Computed values

crystal  system  functional  remark  result
α-cristobalite SiO2(101) surface with 4.9 Si-CH3 groups per nm²  surface Si atom (bonded to 4 O; 2.8 Å below the surface's top heavy atom; one of 4 alike)  HSE06 ΔSCF on r2SCAN+rVV10 geometries  its lab check passed, but had no case like this  silicon 2p3/2 ionisation energy referred to the vacuum level and calibrated against one measured line 107.51 eV
AlMe3 adsorbed on bare Si(111), with adatoms and rest atoms (2×2)  intact molecule, surface coverage 0.65 nm^-2  RPA+rSE@PBEsol//r2SCAN+rVV10  not checked against measurements; counts from the monomer, though the vapour can be largely dimers; at best metastable, as a reacted form is lower in r2SCAN+rVV10  adsorption energy, negative when adsorption is favourable -1.20 eV
H-terminated Si(001)-(2×1) under +3.0% in-plane strain  reaction Ge (second layer) + Si (top layer) → Ge (top layer) + Si (second layer) (direct exchange between the top two layers; the two bonded atoms swap places directly, with no adatom or vacancy to help), in-plane supercell area 2.51 nm²  HSE06-D3(BJ)//r2SCAN+rVV10 with a ωB97M-V cluster correction  not checked against measurements  net energy change on reaction, ΔE 0.16 eV
amorphous Si3N4 with 4.3 NH2 and 4.3 NH per nm²  reaction [CHO2]* + MoO2Cl2 → Cl* + [CHO2]MoO2Cl at a full inhibitor layer of HCOOH (bound by HCOOH + NH2* → CHO2* + NH3; 4.3 per nm²), less one molecule per cell,, 1.16 nm² cell  optB88-vdW//r2SCAN+rVV10  not checked against measurements; an unconfirmed saddle; its edge-sharing tetrahedra may be unusually reactive; one patch of a glass that a learned potential made; the slab has a lower form  apparent activation energy relative to the separated reactants 0.55 eV; energy barrier with respect to the adsorbed state 1.64 eV